La₂SbCl₂ (0001) surface (space group P-3m1, #164) by r2SCAN -> r²SCAN adsorption energy of H₂O -0.54 eV
MnCoP (space group Pnma), (210) surface, slab: large by r2SCAN -> r²SCAN adsorption energy of H₂O -0.41 eV
Hf₂CuN (150) surface (space group Cmcm, #63) by r2SCAN -> r²SCAN adsorption energy of H₂O -1.09 eV, r²SCAN adsorption energy of NH₃ -1.26 eV, r²SCAN relative adsorption energy ΔΔE_ads(H₂O − NH₃) 0.174 eV
Zr2CoNi (space group Amm2), (001) surface by r2SCAN -> r²SCAN adsorption energy of H₂O -0.92 eV, r²SCAN adsorption energy of NH₃ -1.11 eV, r²SCAN relative adsorption energy ΔΔE_ads(H₂O − NH₃) 0.193 eV
NiAuBi₂ (11-20) surface (space group P-3m1, #164), slab: large by r2SCAN -> r²SCAN adsorption energy of H₂O -0.29 eV, r²SCAN adsorption energy of NH₃ -0.66 eV, r²SCAN relative adsorption energy ΔΔE_ads(H₂O − NH₃) 0.37 eV
Ba₃Cu₄Sb₄ (110) surface (space group Immm, #71), slab: large by r2SCAN -> r²SCAN adsorption energy of H₂O -0.79 eV, r²SCAN adsorption energy of NH₃ -0.74 eV, r²SCAN relative adsorption energy ΔΔE_ads(H₂O − NH₃) -0.052 eV
Ca₆PtAg₅ (100) surface (space group Cmmm, #65) by r2SCAN -> r²SCAN adsorption energy of H₂O -0.83 eV, r²SCAN adsorption energy of NH₃ -0.80 eV, r²SCAN relative adsorption energy ΔΔE_ads(H₂O − NH₃) -0.030 eV
SrIn₂O₄ (001) surface (space group Pnma, #62) by r2SCAN -> r²SCAN adsorption energy of H₂O -1.33 eV
Co₂₁Ge₂B₆ (111) surface (space group Fm-3m, #225) by r2SCAN -> r²SCAN adsorption energy of H₂O -0.71 eV
Ag₁₃Zn₂ (space group C2/m, #12), slab: large by r2SCAN -> r²SCAN adsorption energy of H₂O -0.24 eV, r²SCAN adsorption energy of NH₃ -0.49 eV, r²SCAN relative adsorption energy ΔΔE_ads(H₂O − NH₃) 0.254 eV
SmCu₂Ga₂ (112) surface (space group P4/nmm, #129) by r2SCAN -> r²SCAN adsorption energy of H₂O -0.94 eV, r²SCAN adsorption energy of NH₃ -1.08 eV, r²SCAN relative adsorption energy ΔΔE_ads(H₂O − NH₃) 0.137 eV
Ag₂ZnSiSe₃S (010) surface (space group Cm, #8) by r2SCAN -> r²SCAN adsorption energy of H₂O -0.96 eV
Ru₂Ir₃ (20-1) surface (space group C2/c, #15) by r2SCAN -> r²SCAN adsorption energy of H₂O -0.68 eV, r²SCAN adsorption energy of NH₃ -1.25 eV, r²SCAN relative adsorption energy ΔΔE_ads(H₂O − NH₃) 0.573 eV
AcNi₂Ge (space group R-3m, #166) by r2SCAN -> r²SCAN adsorption energy of H₂O -0.62 eV
YCo₂B₂ (001) surface (space group I4/mmm, #139) by r2SCAN -> r²SCAN adsorption energy of H₂O -0.96 eV, r²SCAN adsorption energy of NH₃ -1.00 eV, r²SCAN relative adsorption energy ΔΔE_ads(H₂O − NH₃) 0.044 eV
CaCu₃Mn₂Ru₂O₁₂ (001) surface (space group C2/m, #12) by r2SCAN -> r²SCAN adsorption energy of H₂O -1.49 eV, r²SCAN adsorption energy of NH₃ -1.89 eV, r²SCAN relative adsorption energy ΔΔE_ads(H₂O − NH₃) 0.402 eV
CaCu₄Al₂ (space group I4/mmm, #139) by r2SCAN -> r²SCAN adsorption energy of H₂O -0.82 eV, r²SCAN adsorption energy of NH₃ -0.81 eV, r²SCAN relative adsorption energy ΔΔE_ads(H₂O − NH₃) -0.014 eV
FeCu₂Al₄ (100) surface (space group I4/mmm, #139) by r2SCAN -> r²SCAN adsorption energy of H₂O -0.62 eV, r²SCAN adsorption energy of NH₃ -1.01 eV, r²SCAN relative adsorption energy ΔΔE_ads(H₂O − NH₃) 0.396 eV
VO (space group Pmmn), (010) surface by r2SCAN -> r²SCAN adsorption energy of H₂O -0.75 eV, r²SCAN adsorption energy of NH₃ -0.91 eV, r²SCAN relative adsorption energy ΔΔE_ads(H₂O − NH₃) 0.16 eV
YCoOs (space group Imma), (011) surface by r2SCAN -> r²SCAN adsorption energy of H₂O -0.99 eV, r²SCAN adsorption energy of NH₃ -1.00 eV, r²SCAN relative adsorption energy ΔΔE_ads(H₂O − NH₃) 0.008 eV
TiCoB3 (space group Cmcm), (131) surface, slab: large by r2SCAN -> r²SCAN adsorption energy of H₂O -0.85 eV, r²SCAN adsorption energy of NH₃ -1.18 eV, r²SCAN relative adsorption energy ΔΔE_ads(H₂O − NH₃) 0.325 eV
YAg₆Zn₆ (space group Immm, #71) by r2SCAN (remark: −1.03 eV and −0.48 eV on other faces) -> r²SCAN adsorption energy of H₂O -0.97 eV
Th₃Ru (010) surface (space group Pnma, #62), slab: large by r2SCAN -> r²SCAN adsorption energy of H₂O -0.83 eV, r²SCAN adsorption energy of NH₃ -0.76 eV, r²SCAN relative adsorption energy ΔΔE_ads(H₂O − NH₃) -0.064 eV
TbAgPb (10-12) surface (space group P6₃mc, #186) by r2SCAN -> r²SCAN adsorption energy of H₂O -1.07 eV, r²SCAN adsorption energy of NH₃ -1.27 eV, r²SCAN relative adsorption energy ΔΔE_ads(H₂O − NH₃) 0.195 eV
FeCo₄ (310) surface (space group I4/m, #87) by r2SCAN -> r²SCAN adsorption energy of H₂O -0.55 eV, r²SCAN adsorption energy of NH₃ -0.91 eV, r²SCAN relative adsorption energy ΔΔE_ads(H₂O − NH₃) 0.367 eV
NiPdSi (space group P-62m), (11-21) surface by r2SCAN -> r²SCAN adsorption energy of H₂O -0.61 eV
3R-AgNiO2 (space group R-3m), (0001) surface, slab: large by r2SCAN -> r²SCAN adsorption energy of H₂O -0.51 eV
full-Heusler Ni₂MnGe (110) surface by r2SCAN -> r²SCAN adsorption energy of H₂O -0.62 eV, r²SCAN adsorption energy of NH₃ -0.91 eV, r²SCAN relative adsorption energy ΔΔE_ads(H₂O − NH₃) 0.289 eV
orthorhombic W₂C (111) surface by r2SCAN -> r²SCAN adsorption energy of H₂O -1.27 eV, r²SCAN adsorption energy of NH₃ -1.60 eV, r²SCAN relative adsorption energy ΔΔE_ads(H₂O − NH₃) 0.333 eV
LuIr₇ (111) surface (space group Fm-3m, #225) by r2SCAN -> r²SCAN adsorption energy of H₂O -1.02 eV, r²SCAN adsorption energy of NH₃ -1.21 eV, r²SCAN relative adsorption energy ΔΔE_ads(H₂O − NH₃) 0.188 eV
HfMoSi (210) surface (space group Pnma, #62) by r2SCAN -> r²SCAN adsorption energy of H₂O -0.96 eV, r²SCAN adsorption energy of NH₃ -1.26 eV, r²SCAN relative adsorption energy ΔΔE_ads(H₂O − NH₃) 0.295 eV
Ni3Ga (space group Pm-3m), (111) surface by r2SCAN -> r²SCAN adsorption energy of H₂O -0.37 eV, r²SCAN adsorption energy of NH₃ -0.80 eV, r²SCAN relative adsorption energy ΔΔE_ads(H₂O − NH₃) 0.423 eV